{"compound": "Ba2TiRuO6", "space_group": "P4/mmm", "system": "P4/mmm order with 67% unlike pairs", "method": "DFT (r2SCAN)", "near-Fermi-level density of states (DOS, window half-width ≈ 0.4 eV) [states/eV per atom]": 0.397}
{"compound": "Si2CGe", "space_group": "Cm", "system": "-0.75% biaxial strain in the (001) plane", "method": "DFT (r2SCAN)", "near-Fermi-level density of states (DOS, window half-width ≈ 0.4 eV) [states/eV per atom]": 0.101, "strain energy [meV/atom]": 1.418, "average in-plane stress (σxx + σyy)/2 (tensile > 0) [GPa]": -1.912}
{"compound": "Nb4MoGe3", "space_group": "I4/mcm", "method": "vdW-DF-cx", "near-Fermi-level density of states (DOS, window half-width ≈ 0.4 eV) [states/eV per atom]": 0.594}
{"compound": "IrGe4", "space_group": "P3_121", "system": "-3% biaxial strain in the (0001) plane", "method": "vdW-DF-cx", "near-Fermi-level density of states (DOS, window half-width ≈ 0.4 eV) [states/eV per atom]": 0.244}
{"compound": "CsIn3", "space_group": "I-4m2", "method": "revTPSS", "near-Fermi-level density of states (DOS, window half-width ≈ 0.4 eV) [states/eV per atom]": 0.162}
{"compound": "Au3Ag6Sn2Bi", "space_group": "P3m1", "system": "on the lattice of Ni3Ag6Sn2Bi", "method": "DFT (r2SCAN)", "near-Fermi-level density of states (DOS, window half-width ≈ 0.4 eV) [states/eV per atom]": 0.277}
{"compound": "W2Pt2AlCu", "space_group": "P2_1/m", "system": "-2% biaxial strain in the (001) plane", "method": "DFT (PBEsol)", "near-Fermi-level density of states (DOS, window half-width ≈ 0.4 eV) [states/eV per atom]": 0.484, "strain energy [meV/atom]": 14.00, "average in-plane stress (σxx + σyy)/2 (tensile > 0) [GPa]": -8.252}
{"compound": "Mn5Co6Cd", "space_group": "Cmmm", "method": "DFT (r2SCAN)", "near-Fermi-level density of states (DOS, window half-width ≈ 0.4 eV) [states/eV per atom]": 0.871, "spin polarization around the Fermi energy [%]": 19.90, "largest local magnetic moment (spin contribution) [μB]": 3.296}
{"compound": "ordered HfSe1.75Te0.25", "space_group": "P3m1", "system": "-1.5% biaxial strain in the (0001) plane", "method": "TASK", "near-Fermi-level density of states (DOS, window half-width ≈ 0.4 eV) [states/eV per atom]": 0.118}
{"compound": "Co5CuTi6", "space_group": "Cmmm", "system": "+1% biaxial strain in the (100) plane", "method": "DFT (r2SCAN)", "near-Fermi-level density of states (DOS, window half-width ≈ 0.4 eV) [states/eV per atom]": 0.695, "spin polarization around the Fermi energy [%]": 44.12, "largest local magnetic moment (spin contribution) [μB]": 1.459}
{"compound": "HfZrV2Se8", "space_group": "P2/m", "method": "r²SCAN+D3(BJ)", "remark": "doubtful: the cells may be in different spin or electronic states, so their differences needn't come from the stated change", "near-Fermi-level density of states (DOS, window half-width ≈ 0.4 eV) [states/eV per atom]": 0.412, "spin polarization around the Fermi energy [%]": 71.15, "largest local magnetic moment (spin contribution) [μB]": 1.465}
{"compound": "NpSi3", "space_group": "P4/mmm", "system": "+2.4% biaxial strain in the (001) plane", "method": "hybrid DFT (HSE06)", "near-Fermi-level density of states (DOS, window half-width ≈ 0.4 eV) [states/eV per atom]": 0.419, "largest local magnetic moment (spin contribution) [μB]": 3.258, "strain energy [meV/atom]": 12.85, "average in-plane stress (σxx + σyy)/2 (tensile > 0) [GPa]": 4.458}
{"compound": "AgPSe", "space_group": "Pnma", "method": "DFT (r2SCAN)", "near-Fermi-level density of states (DOS, window half-width ≈ 0.4 eV) [states/eV per atom]": 0.117}
{"compound": "SrPtPb", "space_group": "P2_13", "system": "-1.5% biaxial strain in the (001) plane", "method": "rSCAN", "near-Fermi-level density of states (DOS, window half-width ≈ 0.4 eV) [states/eV per atom]": 0.486}
{"compound": "In5BN5P", "space_group": "Cm", "method": "vdW-DF2", "near-Fermi-level density of states (DOS, window half-width ≈ 0.4 eV) [states/eV per atom]": 0.044}
{"compound": "Sr6ZnAl", "space_group": "Cmmm", "method": "vdW-DF-cx", "near-Fermi-level density of states (DOS, window half-width ≈ 0.4 eV) [states/eV per atom]": 0.909}
{"compound": "Zr3NbAl2C2", "space_group": "P-3m1", "system": "P-3m1 order with 0% unlike pairs", "method": "DFT (r2SCAN)", "near-Fermi-level density of states (DOS, window half-width ≈ 0.4 eV) [states/eV per atom]": 0.371, "energy difference ΔE with respect to the P3m1 ordered configuration [meV/atom]": 10.35}
{"compound": "Sc2Ni2Ge3", "space_group": "Cmcm", "system": "-1.5% biaxial strain in the (001) plane", "method": "DFT (PBEsol)", "near-Fermi-level density of states (DOS, window half-width ≈ 0.4 eV) [states/eV per atom]": 0.454, "strain energy [meV/atom]": 5.387, "average in-plane stress (σxx + σyy)/2 (tensile > 0) [GPa]": -3.782}
{"compound": "In3S4", "space_group": "Fd-3m", "system": "-0.5% uniaxial strain along [001]", "method": "DFT (PBEsol)", "near-Fermi-level density of states (DOS, window half-width ≈ 0.4 eV) [states/eV per atom]": 0.326, "strain energy [meV/atom]": 0.053, "applied uniaxial stress (σ > 0 for tension) [GPa]": -0.136}
{"compound": "Ni12AlSi3", "space_group": "P4/mmm", "method": "DFT (PBEsol)", "near-Fermi-level density of states (DOS, window half-width ≈ 0.4 eV) [states/eV per atom]": 0.791, "Hill shear modulus [GPa]": 113.1, "aggregate Young's modulus Y (VRH) [GPa]": 291.6, "elastic tensor component C11 [GPa]": 332.9, "elastic tensor component C12 [GPa]": 180.1, "elastic tensor component C13 [GPa]": 179.3}
{"compound": "Ta2Nb2MoP5", "space_group": "P-6m2", "system": "P-6m2 order with 13% unlike pairs", "method": "DFT (PBEsol)", "near-Fermi-level density of states (DOS, window half-width ≈ 0.4 eV) [states/eV per atom]": 0.303}
{"compound": "MoWCoNi2Si4", "space_group": "C2", "system": "at 12 GPa", "method": "BEEF-vdW", "near-Fermi-level density of states (DOS, window half-width ≈ 0.4 eV) [states/eV per atom]": 0.510}
{"compound": "Ca2ScIn9", "space_group": "I4/mmm", "method": "DFT (r2SCAN)", "near-Fermi-level density of states (DOS, window half-width ≈ 0.4 eV) [states/eV per atom]": 0.458}
{"compound": "Mn2Mg5Ga", "space_group": "Pbam", "method": "hybrid DFT (HSE06)", "near-Fermi-level density of states (DOS, window half-width ≈ 0.4 eV) [states/eV per atom]": 0.401, "spin polarization around the Fermi energy [%]": -19.43, "largest local magnetic moment (spin contribution) [μB]": 4.521}
{"compound": "HfZr6In", "space_group": "Amm2", "system": "-1.6% uniaxial strain along [001]", "method": "hybrid DFT (HSE06)", "near-Fermi-level density of states (DOS, window half-width ≈ 0.4 eV) [states/eV per atom]": 0.927, "strain energy [meV/atom]": 2.181, "applied uniaxial stress (σ > 0 for tension) [GPa]": -2.030}
{"compound": "Sn3CuPd2", "space_group": "R-3c", "method": "DFT (PBEsol)", "near-Fermi-level density of states (DOS, window half-width ≈ 0.4 eV) [states/eV per atom]": 0.443}
{"compound": "W2Fe6SiGe3", "space_group": "I4mm", "system": "+2.4% biaxial strain in the (001) plane, other dimensions held", "method": "DFT (r2SCAN)", "near-Fermi-level density of states (DOS, window half-width ≈ 0.4 eV) [states/eV per atom]": 0.572, "strain energy [meV/atom]": 23.13, "average in-plane stress (σxx + σyy)/2 (tensile > 0) [GPa]": 12.54}
{"compound": "W3VN4", "space_group": "Fmm2", "method": "DFT (r2SCAN)", "near-Fermi-level density of states (DOS, window half-width ≈ 0.4 eV) [states/eV per atom]": 0.510}
{"compound": "ZrCr2Se8", "space_group": "P-3m1", "system": "on the lattice of ZrMo2Se8", "method": "DFT (LDA)", "near-Fermi-level density of states (DOS, window half-width ≈ 0.4 eV) [states/eV per atom]": 0.733}
{"compound": "Ta2CrGe3C6", "space_group": "P3m1", "system": "on the lattice of Ta2TiGe3C6", "method": "HISS", "near-Fermi-level density of states (DOS, window half-width ≈ 0.4 eV) [states/eV per atom]": 0.142, "spin polarization around the Fermi energy [%]": 23.97, "largest local magnetic moment (spin contribution) [μB]": 2.603}
{"compound": "LaNi3PtIn6", "space_group": "Amm2", "method": "DFT (PBEsol)", "near-Fermi-level density of states (DOS, window half-width ≈ 0.4 eV) [states/eV per atom]": 0.453}
{"compound": "Hf2ZrNbS8", "space_group": "P3m1", "system": "+1.6% uniaxial strain along [1-100], other dimensions held", "method": "r²SCAN+D3(BJ)", "near-Fermi-level density of states (DOS, window half-width ≈ 0.4 eV) [states/eV per atom]": 0.215, "strain energy [meV/atom]": 2.441, "applied uniaxial stress (σ > 0 for tension) [GPa]": 2.383}